Computed values

Calculations on Y2Rh5InB2 in No. 127 with r2SCAN yield a CIE 1976 lightness of 75, an a* (CIELAB colour) of 0.00, a b* (CIELAB color) of 4 and a CIELAB chroma C* of 4.

Calculations on K5V3O10 in No. 92 with r2SCAN yield a B/G ratio of 2.00, a longitudinal elastic wave velocity (v_l) of 4.49 km s⁻¹, a shear sound velocity of 2.46 km s⁻¹, an average acoustic velocity of 2.74 km s⁻¹, a Debye temperature θ_D of 316 K and a κ_min of 0.78 W m-1 K-1.

With r2SCAN, we obtain for Ca2Pd6BiSb in C2/m a 3d-projected local density of states at the Fermi level per eV per calcium atom of 0.13, a 4d-projected local density of states at the Fermi level per eV per palladium atom of 0.17, a 6s-projected local density of states at the Fermi level per eV per bismuth atom of 0.045, a 6p-projected local density of states at the Fermi level per eV per bismuth atom of 0.29, a 5s-projected local density of states at the Fermi level per eV per antimony atom of 0.044 and a 5p-projected local density of states at the Fermi level per eV per antimony atom of 0.31.

With r2SCAN, we obtain for Ti2Ir3In2 in No. 166 an E_form of -0.72 eV per atom.

Calculations on Ca2RuNbO6 in P21/m with r2SCAN yield a principal EFG component V_zz at the Ru site of 3.69 ×10²¹ V/m², a Ru-site field-gradient asymmetry parameter of 0.24, a magnitude of the Ru quadrupole coupling constant of 41.0 MHz, a highest zero-field quadrupole resonance frequency of the Ru nuclei of 12.2 MHz, a principal EFG component V_zz at the Nb site of 5.08 ×10²¹ V/m² and a Nb-site field-gradient asymmetry parameter of 0.19.

Calculations on Fr3OsO4 in I4/mmm with r2SCAN shifted to the HSE06 gap yield a calculated absorption onset relative to the band gap of 0.14 eV, a direct-transition absorption onset at α = 10 × 10⁴ cm⁻¹ of 4.26 eV, a coefficient of direct absorption for 589 nm light of 0.10 per μm and a photovoltaic efficiency limit of a 0.5 μm film from direct optical transitions of 11.8 %.

Calculations on KNaMoF6 in No. 163 with r2SCAN+U yield an electron effective mass m* of 41.00 m₀.

Calculations on HfAuZn3 in No. 62 with r2SCAN yield a 400–700 nm absorption cross section per volume of a sphere in water in the small-particle limit of 12 μm²/μm³ and a 700–1350 nm absorption cross section per volume of a sphere in water in the small-particle limit of 4.3 μm²/μm³.

Calculations on MgZrRuIr in No. 216 with r2SCAN yield a Fermi-level DOS including spin-orbit effects of 0.61 per eV per atom and a spin-orbit-corrected cohesive energy E_coh of 5.55 eV per atom.

With r2SCAN+rVV10, we obtain for C14H28N2O8 in No. 2 an elastic stiffness C11 of 32.1 GPa, an elastic stiffness C12 of 19.1 GPa, an elastic stiffness C13 of 14.6 GPa, an elastic stiffness C22 of 31.3 GPa, an elastic stiffness C23 of 15.8 GPa and an elastic stiffness C33 of 44.0 GPa.

Calculations on AuRhO2 in No. 194 with r2SCAN yield a shear modulus of elasticity of 51.0 GPa, a Young modulus of 140 GPa, a Poisson ratio (ν) of 0.38, a ρ_calc of 10.8 g/cm³, a bulk modulus (K) of 182 GPa and a universal elastic anisotropy index of 1.2.

Calculations on YAgZn in C2/m with r2SCAN yield a spectral width of the hyperbolic regime of 0.00 eV and an absorptive part ε_2 of the interband dielectric function averaged from 800 to 2500 nm of 42.

With r2SCAN+rVV10, we obtain for SnTe in Pm-3m a 5s-projected local density of states at the Fermi level per eV per tin atom of 0.16, a 5p-projected local density of states at the Fermi level per eV per tin atom of 0.31, a 5s-projected local density of states at the Fermi level per eV per tellurium atom of 0.013 and a 5p-projected local density of states at the Fermi level per eV per tellurium atom of 0.88.

Calculations on CaPd2Au10 in No. 69 with r2SCAN yield a plasma frequency ω_p of 5.03 eV, a Fermi-surface rms average of v_F of 7.85 ×10⁵ m/s, a ρλ of 16.2 ×10⁻¹⁶ Ω m², a lowest plasma frequency ω_p of 4.39 eV, a highest plasma frequency ω_p in any direction of 5.41 eV and a ρλ product along the best axis of 14.5 ×10⁻¹⁶ Ω m².

With r2SCAN, we obtain for MgSi in No. 62 a 400–700 nm absorption cross section per volume of a sphere in water in the small-particle limit of 8.4 μm²/μm³ and a 700–1350 nm absorption cross section per volume of a sphere in water in the small-particle limit of 2.9 μm²/μm³.

With r2SCAN+U, we obtain for Ca3Mn3(AsO4)4 in No. 14 an electron effective mass m* of 0.48 m₀.

Calculations on SrMg3Cu in No. 221 with r2SCAN yield an E_form of -0.01 eV per atom.

With r2SCAN, we obtain for Ba4SrAu4 in No. 12 a daylight transmittance of a 10 nm film of 56 %, a spectral width of the hyperbolic regime of 0.00 eV and an absorptive part ε_2 of the interband dielectric function averaged from 800 to 2500 nm of 26.

Calculations on Ba2AlCrTe5 in Cmc21 with r2SCAN+rVV10 yield a m_h* (∥ a) of 0.42 m₀, an effective mass of holes in the c direction of 0.65 m₀ and an effective hole mass parallel to b of 42 m₀.

Calculations on K2YbP4O12 in No. 82 with r2SCAN yield an electron effective mass m* of 0.57 m₀.

Calculations on LiCoPdO4 in No. 74 with r2SCAN+U yield an effective electron mass in the c direction of 0.76 m₀, an electron effective mass along a of 0.87 m₀ and an effective electron mass in the b direction of 0.88 m₀.

With r2SCAN+rVV10, we obtain for (NO2)AsF6 in C2/m an electron effective mass for density of states calculations of 21 m₀, a N_c at 300 K of 2.5e+21 cm^-3, an energy of the next conduction band above the lowest one of 0.02 eV, a valence-band hole effective mass of 9.1 m₀, an effective hole mass for density of states calculations of 13 m₀ and an effective density of states for holes at T = 300 K of 1.2e+21 cm^-3.

With r2SCAN, we obtain for Sc3Al5 in No. 62 a ρλ product along the least favorable axis of 27.4 ×10⁻¹⁶ Ω m².

With HSE06, we obtain for NaAg2InF8 in I422 a highest Ag on-site moment magnitude within atom-centered spheres of 0.63 Bohr magnetons.